Formula  Space group  Functional  Result
K2P2SO5  Imm2, No. 44  PBEsol  density 1.832 g/cm³; mean distance to the nearest neighbour 1.840 Å; lattice constant a 6.081 Å
SnIrSc  F-43m, No. 216  PET-OMAD-S (machine-learned potential)  volume 20.8 Å³/atom